TiTe2 (space group P63mc, #186) was studied in PBEsol+DMFT, where its maximum long-time d-shell magnetic moment in the paramagnetic phase equals 0.126 μ_B, its largest instantaneous d-shell magnetic moment equals 1.541 μ_B and its effective mass enhancement equals 1.153.

rutile VO2 was studied in PBEsol+DMFT, where its maximum long-time d-shell magnetic moment in the paramagnetic phase equals 0.651 μ_B and its largest instantaneous d-shell magnetic moment equals 1.574 μ_B.

Mn4Fe7RhSi4 (space group P-43m, #215) was studied in PBEsol+DMFT, where its maximum long-time d-shell magnetic moment in the paramagnetic phase equals 2.845 μ_B and its largest instantaneous d-shell magnetic moment equals 3.150 μ_B.

Within PBEsol+DMFT, the (001) surface of Ba2MoO4 (space group I4/mmm) (20.2 Å film) is found to have a maximum long-time d-shell magnetic moment in the paramagnetic phase of 1.087 μ_B, a largest instantaneous d-shell magnetic moment of 1.939 μ_B and an effective mass enhancement of 2.231.

Within PBEsol+DMFT, neutral Zr_Co in Zr3Co2Au (space group P4/mmm, #123) (supercell of 24 atoms) is found to have a maximum long-time d-shell magnetic moment in the paramagnetic phase of 0.450 μ_B and a largest instantaneous d-shell magnetic moment of 1.496 μ_B.

Within PBEsol+DMFT, CoPtIr2Ge2Si6 (space group Pm, #6) is found to have a maximum long-time d-shell magnetic moment in the paramagnetic phase of 0.034 μ_B, a largest instantaneous d-shell magnetic moment of 1.298 μ_B and an effective mass enhancement of 1.023.

Within PBEsol+DMFT, SrCuCrS3 (space group P21/m, #11) is found to have a maximum long-time d-shell magnetic moment in the paramagnetic phase of 3.132 μ_B and a largest instantaneous d-shell magnetic moment of 3.329 μ_B.

Within PBEsol+DMFT, ScCo(110) surface (space group Pm-3m, #221) (8.7 Å thick) is found to have a maximum long-time d-shell magnetic moment in the paramagnetic phase of 0.627 μ_B, a largest instantaneous d-shell magnetic moment of 1.565 μ_B and an effective mass enhancement of 1.665.

Within PBEsol+DMFT, NiAs-type TiSe is found to have a maximum long-time d-shell magnetic moment in the paramagnetic phase of 0.254 μ_B and a largest instantaneous d-shell magnetic moment of 1.667 μ_B.

TaMn5Al4 (space group P4/mmm, #123) was studied in PBEsol+DMFT, where its maximum long-time d-shell magnetic moment in the paramagnetic phase equals 2.289 μ_B and its largest instantaneous d-shell magnetic moment equals 2.760 μ_B.

Pd2B(001) surface (space group Pnnm, #58) (4.7 Å thick) was studied in PBEsol+DMFT, where its maximum long-time d-shell magnetic moment in the paramagnetic phase equals 0.000 μ_B, its largest instantaneous d-shell magnetic moment equals 0.839 μ_B and its effective mass enhancement equals 1.023.

Fe substituting for Pd in Pd2In3 (space group P-3m1) (1 in 12) was studied in PBEsol+DMFT, where its maximum long-time d-shell magnetic moment in the paramagnetic phase equals 2.313 μ_B and its largest instantaneous d-shell magnetic moment equals 2.608 μ_B.

Within PBEsol+DMFT, a (100)-cut slab of V2MnPd8 (slab thickness of about 13 Å, surface indexed in the ordered cell) is found to have a maximum long-time d-shell magnetic moment in the paramagnetic phase of 4.001 μ_B and a largest instantaneous d-shell magnetic moment of 4.084 μ_B.

Within PBEsol+DMFT, the (10-10) surface of FeCoNi2 (space group P-3m1) (6.4 Å film) is found to have a maximum long-time d-shell magnetic moment in the paramagnetic phase of 2.460 μ_B and a largest instantaneous d-shell magnetic moment of 2.716 μ_B.

Mn3ZnC (space group Pm-3m, #221) was studied in PBEsol+DMFT, where its maximum long-time d-shell magnetic moment in the paramagnetic phase equals 1.657 μ_B and its largest instantaneous d-shell magnetic moment equals 2.474 μ_B.

Within PBEsol+DMFT, Mn_Ti (site 1 of 2) in Ti3Pt2PdZn2Al (space group Amm2, #38) (x_Mn = 11.1%) is found to have a maximum long-time d-shell magnetic moment in the paramagnetic phase of 3.476 μ_B and a largest instantaneous d-shell magnetic moment of 3.639 μ_B.